{"formula": "LaAg₂", "sg": "Imma, No. 74", "case": "under biaxial strain of +3% in the (010) plane", "xc": "PBEsol+D3(BJ)", "density of states within about 0.2 eV of the Fermi level [states/eV per atom]": 0.896}
{"formula": "hexagonal WN", "sg": "P6̄m2, No. 187", "case": "uniaxial [11̄00] strain of +1.2%", "xc": "PBEsol", "density of states within about 0.2 eV of the Fermi level [states/eV per atom]": 0.502, "mean Fermi velocity [10⁵ m/s]": 7.187, "energy relative to the unstrained cell [meV/atom]": 2.483, "uniaxial stress, positive in tension [GPa]": 6.312}
{"formula": "Se", "sg": "R3̄m, No. 166", "case": "under an applied pressure of 1 GPa", "xc": "r²SCAN", "density of states within about 0.2 eV of the Fermi level [states/eV per atom]": 0.448, "mean Fermi velocity [10⁵ m/s]": 17.01}
{"formula": "Fe₇Ni", "sg": "C2/m, No. 12", "case": "under biaxial strain of +1% in the (001) plane", "xc": "LDA", "density of states within about 0.2 eV of the Fermi level [states/eV per atom]": 1.197, "spin polarisation near the Fermi level [%]": 9.21, "largest spin moment on one atom [μB]": 2.014, "energy relative to the unstrained cell [meV/atom]": 2.854, "mean in-plane stress, positive in tension [GPa]": 4.563}
{"formula": "MnGe₄Se₂Te₃", "sg": "I4mm, No. 107", "xc": "PBE", "remark": "doubtful", "density of states within about 0.2 eV of the Fermi level [states/eV per atom]": 0.077, "spin polarisation near the Fermi level [%]": 27.63}
{"formula": "TaWCN", "sg": "Pmm2, No. 25", "case": "+2% biaxial strain parallel to (001), zero out-of-plane strain", "xc": "optB88-vdW", "density of states within about 0.2 eV of the Fermi level [states/eV per atom]": 0.069}
{"formula": "Cu₂FCl", "sg": "P4/mmm, No. 123", "case": "under an applied pressure of 8 GPa", "xc": "PBE", "remark": "doubtful", "density of states within about 0.2 eV of the Fermi level [states/eV per atom]": 0.041}
{"formula": "W2Mo3", "sg": "R-3m", "xc": "PBEsol", "density of states within about 0.2 eV of the Fermi level [states/eV per atom]": 0.778}